Task: estimate the optB86b-vdW result for SrPdO3 (strontium palladium oxide) (space group C2/m).
Answer: calculated minimum direct energy gap 1.636 eV

Q: What does evGW@r2SCAN give for BaLaCl5 (space group C2/c)?
A: The calculated minimum direct energy gap is 7.691 eV.